We ran DD-PBE0 on HSE06 geometries on the Au_Si-Hᵢ associate in diamond cubic silicon (charge 0, spin 1, about Cs symmetry, nucleus: Si with 4 Si at 2.36 Å, 5.97 Å from the atom with the most spin, mean of 2 alike) (remark: the ground state is unsure; the isotropic part lacks core polarization) and found that its isotropic hyperfine interaction with the ²⁹Si nucleus is -10.5 MHz and its axial component b of the ²⁹Si hyperfine tensor (A∥ = a + 2b) is -2.34 MHz.
We ran r²SCAN on HSE06 geometries on interstitial C next to interstitial C in 4H-SiC in P63mc (4H polytype, charge +1, spin 1/2, about Cs symmetry, nucleus: Si with 5 C at 1.78 to 2.06 Å and 2 Si at 2.64 Å, 1.78 Å from the atom with the most spin) (remark: the isotropic part lacks core polarization) and found that its isotropic hyperfine interaction with the ²⁹Si nucleus is -69.0 MHz and its axial component b of the ²⁹Si hyperfine tensor (A∥ = a + 2b) is -13.6 MHz.
When a Sn_Si center in β-silicon nitride (charge -1, spin 1/2, about Cs symmetry, nucleus: Si with 4 N at 1.69 to 1.77 Å, 3.0 Å from the atom with the most spin, mean of 2 alike) is calculated with DD-PBE0 on HSE06 geometries (remark: this charge is never the stable one; the isotropic part lacks core polarization), the isotropic hyperfine interaction with the ²⁹Si nucleus is -2.12 MHz and the axial component b of the ²⁹Si hyperfine tensor (A∥ = a + 2b) is -0.96 MHz.